At the DFT-PBEsol level, orthorhombic iridium(III) selenide [Pbcn, no. 60] shows an E_f of -0.27 eV/atom.
According to DFT-r2SCAN, tetragonal Ni3AgIn8 [P422, no. 89] has an E_f of -0.10 eV/atom.
At the DFT (LDA) level, monoclinic CoCu2Au3In6 [P2/m, no. 10] (remark: doubtful: it includes the strain energy of another functional's geometry) shows an E_f of -0.04 eV/atom.
At the PET-OMat-S (machine-learned potential) level, cubic SiGe7 [P-43m, no. 215] shows an E_f of 0.01 eV/atom.